First-principles data

1. IrRu in P3m1: r²SCAN+rVV10 N(E) within ~0.2 eV of EF 0.831 states/eV per atom
2. PdPtS2 in R3m: rev-vdW-DF2 N(E) within ~0.2 eV of EF 0.553 states/eV per atom, mean carrier speed at the Fermi energy 5.744 10⁵ m/s
3. CrNbS4, sheet: DFT-LDA N(E) within ~0.2 eV of EF 0.669 states/eV per atom, degree of spin polarisation around EF -14.19 %, maximum atom-resolved spin moment 0.285 μB
4. C5Nb4V in R-3m: BLYP N(E) within ~0.2 eV of EF 0.437 states/eV per atom
5. Ta2S5 in I4/mmm, at 3 GPa: r²SCAN N(E) within ~0.2 eV of EF 0.387 states/eV per atom, ΔH relative to Cmmm 305.0 meV per atom
6. AlB4Sb5 in R3m: GGA-PBEsol N(E) within ~0.2 eV of EF 0.112 states/eV per atom
7. MnCoNiAl in P4mm, +1.5% shear strain between [110] and [001]: GGA-PBEsol N(E) within ~0.2 eV of EF 0.510 states/eV per atom, degree of spin polarisation around EF 35.00 %, maximum atom-resolved spin moment 3.026 μB, strain energy 1.094 meV per atom, τ 2.043 GPa
8. C7Sn in Cm: r²SCAN N(E) within ~0.2 eV of EF 0.202 states/eV per atom
9. GeNi3PtSi3 in Pm, -3% uniaxial strain along [001]: GGA-PBE N(E) within ~0.2 eV of EF 0.291 states/eV per atom, strain energy 5.183 meV per atom, uniaxial stress σ (positive in tension) -4.268 GPa
10. YFe2Si2 in I4/mmm: LDA+SOC N(E) within ~0.2 eV of EF 0.871 states/eV per atom
11. ZrNbSi2 in Pmmm, at 2.5 GPa: r²SCAN N(E) within ~0.2 eV of EF 0.513 states/eV per atom
12. SnTi3 in Pm-3m: GGA-PBE N(E) within ~0.2 eV of EF 1.424 states/eV per atom, mean carrier speed at the Fermi energy 1.841 10⁵ m/s
13. OSV in Pmn21: vdW-DF N(E) within ~0.2 eV of EF 0.462 states/eV per atom, degree of spin polarisation around EF 44.21 %, maximum atom-resolved spin moment 0.909 μB
14. CoMoRu2 in P4/mmm: GGA-PBEsol N(E) within ~0.2 eV of EF 0.855 states/eV per atom, mean carrier speed at the Fermi energy 4.027 10⁵ m/s
15. hcp Sn: GGA-PBE N(E) within ~0.2 eV of EF 0.538 states/eV per atom
16. Ag7AuInSn in Pm, +1.6% uniaxial strain along [001], other dimensions held: GGA-PBEsol N(E) within ~0.2 eV of EF 0.316 states/eV per atom, strain energy 1.931 meV per atom, uniaxial stress σ (positive in tension) 2.076 GPa